DFT results

Compound  Space group  System  Theory  Remark  Result
HfZrO4  P21/m  -  LDA  doubtful: it includes the strain energy of another functional's geometry  ΔH_f -4.0 eV per atom
SnSi5  Imm2  (010) surface, 5.9 Å film, hydrogen-capped  PW91  doubtful: it includes the strain energy of another functional's geometry  surface formation energy with respect to the bulk and H2 molecules 0.120 J/m^2
HfTiO4  Pmn21  (100) face, d_slab = 5.8 Å  GGA-PBEsol  -  surface formation energy 0.4 J/m^2
In5PAs3Sb  Cm  neutral In vacancy (V(In)) (site 4 of 5), 30-atom host supercell, chemical potentials taken from the elemental phases  r²SCAN  doubtful  formation enthalpy 3.3 eV
AlBN2  P-4m2  neutral Al vacancy (V(Al)), 64-atom host supercell, chemical potentials taken from the elemental phases  TPSS  doubtful: it includes the strain energy of another functional's geometry  formation enthalpy 6.9 eV
Pb2SSe  R-3m  Bi replacing S (Bi(S)), substitution level 1/7  PET-OMAD-S (machine-learned potential)  -  substitutional energy 1.9 eV
Li2SiO3  Cmc21  (110) surface, 13.7 Å film  r²SCAN  -  calculated E_gap 5.1 eV
fluorite-type CoSi2  Fm-3m  (110) face, d_slab = 7.5 Å  GGA-PBE  doubtful: it includes the strain energy of another functional's geometry  surface formation energy 1.8 J/m^2